bond-breaking step that turns adsorbed CH2OH into adsorbed CHOH plus hydrogen adatom on Co/Si-terminated CoSi2(110) / harmonic transition-state theory on rev-vdW-DF2 (remark: this method missed its lab check on barriers) / log10 of the forward rate constant in s⁻¹ (200 °C): 6.9 / log10 of the forward rate constant in s⁻¹ (300 °C): 8.1 / log10 of the forward rate constant in s⁻¹ (400 °C): 8.9 / log10 of the backward rate constant in s⁻¹ (300 °C, per site at unit coverages): 9.1